Computed values

## Mg2Cd4SeS3Te2 in P1
r2SCAN results
incompressibility: 50 GPa

## Ta2ZrTiSi2 in C2/m
r2SCAN+rVV10 results
volume: 16.4 Å^3/atom